First-principles data

| Compound | Case | Functional | Remark | Result |
|---|---|---|---|---|
| Br-terminated Si(001)-(2×1) except at the reaction site | reaction AsH3(g) → AsH2* + H* (dissociative adsorption) at the two atoms of one dimer (bare Si and bare Si), 2.36 nm² cell | HSE06-D3(BJ)//r²SCAN+rVV10 | not checked against measurements | reactant adsorption energy (negative if bound) -1.39 eV; reaction energy from separated reactants to product -2.74 eV |
| α-quartz SiO2(0001) with 9.7 geminal silanols per nm² | reaction O-H* + SiMe3(NMe2) → O-SiMe3* + HNMe2 (first ligand exchange), 1.44 nm² cell | ωB97M-V//r²SCAN+rVV10 with a CCSD(T) cluster correction | not checked against measurements | reactant adsorption energy (negative if bound) -0.70 eV; reaction energy from separated reactants to separated products -0.87 eV; pre-desorption reaction energy, from separated reactants to adsorbed products -1.23 eV; desorption energy of the gas-phase product 0.36 eV |